Calculations on RhV11 (space group Immm) with r²SCAN yield a σ_abs/V for a small spherical nanoparticle in water at λ = 400–700 nm of 11 μm²/μm³ and a σ_abs/V for a small spherical nanoparticle in water at λ = 700–1350 nm of 4.2 μm²/μm³. With r²SCAN, we obtain for NaO12P4Tb (space group P2_1/c) a number of 5d electrons per terbium atom in filled states of 1.1, a DOS-weighted average of E − E_VBM over occupied Tb 5d states of -3.49 eV, a number of 3p electrons per phosphorus atom in filled states of 1.1, a DOS-weighted average of E − E_VBM over occupied P 3p states of -5.55 eV, a number of 2p electrons per oxygen atom in filled states of 5.0 and a DOS-weighted average of E − E_VBM over occupied O 2p states of -2.68 eV.